Simulation summary

Formula; System; Method; Remark; Result
gaseous GaCl2(dmp)⁻; doublet, rearranged, anion of: dichloro(3-dimethylaminopropyl)gallium; ωB97X-D3(BJ); -; zero-point energy 4.622 eV
gaseous ZnMe(SiCl3); name: methyl(trichlorosilyl)zinc; ωB97X-D3(BJ); -; zero-point energy 1.138 eV
gaseous InMe2(OiPr)⁻; doublet, anion of: isopropoxodimethylindium; ωB97X-D3(BJ); -; zero-point energy 4.528 eV
gaseous GaOI; name: iodooxogallium; ωB97X-D3(BJ); -; zero-point energy 0.095 eV
gaseous MoFCl⁺; quartet, cation of: chlorofluoromolybdenum; ωB97X-D3(BJ); -; zero-point energy 0.087 eV
gaseous GeH3F⁻; doublet, anion of: fluorogermane; ωB97X-D3(BJ); the ion is at best metastable; "zero-point energy 0.577 eV; lowest harmonic wavenumber 379 cm-1; highest harmonic wavenumber 1990 cm-1"
gaseous Ga(O2CH)⁻; doublet, rearranged, anion of: (formato)gallium; ωB97X-D3(BJ); -; "zero-point energy 0.606 eV; lowest harmonic wavenumber 98 cm-1; highest harmonic wavenumber 2891 cm-1"
gaseous BeCl⁻; singlet, anion of: beryllium monochloride; ωB97X-D3(BJ); -; "zero-point energy 0.034 eV; harmonic wavenumber 553 cm-1"
gaseous SiF2Cl2; name: dichlorodifluorosilane; ωB97X-D3(BJ); -; "zero-point energy 0.272 eV; lowest harmonic wavenumber 172 cm-1; highest harmonic wavenumber 992 cm-1"
gaseous TiCp(NMe2)⁺; doublet, rearranged, cation of: (cyclopentadienyl)(dimethylamido)titanium; ωB97X-D3(BJ); -; zero-point energy 4.560 eV
gaseous TaCl3(OH)⁺; singlet, cation of: trichloro(hydroxo)tantalum; ωB97X-D3(BJ); -; "zero-point energy 0.469 eV; lowest harmonic wavenumber 122 cm-1; highest harmonic wavenumber 3860 cm-1"
gaseous C2H3⁺; singlet, cation of: vinyl radical; ωB97X-D3(BJ); -; "zero-point energy 0.952 eV; lowest harmonic wavenumber 272 cm-1; highest harmonic wavenumber 3297 cm-1"
gaseous ScCl2(OMe)⁺; doublet, cation of: dichloro(methoxo)scandium; ωB97X-D3(BJ); -; "zero-point energy 1.105 eV; lowest harmonic wavenumber 42 cm-1; highest harmonic wavenumber 3126 cm-1"
gaseous AlF2I⁺; doublet, cation of: difluoroiodoaluminium; ωB97X-D3(BJ); -; zero-point energy 0.162 eV
gaseous Zr(NHMe)4⁺; doublet, cation of: tetrakis(methylamido)zirconium; ωB97X-D3(BJ); -; zero-point energy 5.844 eV
gaseous BrNO⁺; doublet, cation of: nitrosyl bromide; ωB97X-D3(BJ); -; zero-point energy 0.175 eV
gaseous S2Cl2⁺; doublet, cation of: disulfur dichloride; ωB97X-D3(BJ); -; zero-point energy 0.140 eV
gaseous SrS; name: strontium monosulfide; ωB97X-D3(BJ); -; "zero-point energy 0.027 eV; harmonic wavenumber 439 cm-1"
gaseous RuOI; name: iodooxoruthenium; ωB97X-D3(BJ); a ground state's spin is unsure; zero-point energy 0.086 eV
gaseous FeCp(CO)2; name: dicarbonyl(cyclopentadienyl)iron; ωB97X-D3(BJ); -; zero-point energy 2.791 eV
gaseous LaCl3(NH3)⁻; doublet, anion of: amminetrichlorolanthanum; ωB97X-D3(BJ); -; "zero-point energy 1.081 eV; lowest harmonic wavenumber 47 cm-1; highest harmonic wavenumber 3643 cm-1"
gaseous RuBr2(CO)3; name: dibromotricarbonylruthenium; ωB97X-D3(BJ); -; zero-point energy 0.763 eV
gaseous Al(O)H⁺; doublet, cation of: hydridooxoaluminium; ωB97X-D3(BJ); -; zero-point energy 0.233 eV
gaseous GeH2MeCl⁻; doublet, anion of: chloro(methyl)germane; ωB97X-D3(BJ); the ion is at best metastable; "zero-point energy 1.373 eV; lowest harmonic wavenumber 98 cm-1; highest harmonic wavenumber 3162 cm-1"
gaseous GaHCl⁺; singlet, cation of: chlorohydridogallium; ωB97X-D3(BJ); -; zero-point energy 0.228 eV
gaseous NCl3; name: nitrogen trichloride; ωB97X-D3(BJ); -; zero-point energy 0.187 eV
gaseous Zn(nBu)⁻; singlet, anion of: butylzinc; ωB97X-D3(BJ); -; zero-point energy 3.254 eV
gaseous SiCl3(OPh); name: trichloro(phenoxy)silane; ωB97X-D3(BJ); -; zero-point energy 2.789 eV
gaseous Pt(CO)2⁺; doublet, cation of: dicarbonylplatinum; ωB97X-D3(BJ); -; "zero-point energy 0.447 eV; lowest harmonic wavenumber 74 cm-1; highest harmonic wavenumber 2356 cm-1"
gaseous In(OEt); name: ethoxoindium; ωB97X-D3(BJ); -; zero-point energy 1.886 eV
gaseous CH2(SiCl3)2⁺; doublet, cation of: bis(trichlorosilyl)methane; ωB97X-D3(BJ); -; zero-point energy 1.082 eV
gaseous VOF3⁻; doublet, anion of: trifluorooxovanadium; ωB97X-D3(BJ); -; "zero-point energy 0.236 eV; lowest harmonic wavenumber 72 cm-1; highest harmonic wavenumber 1074 cm-1"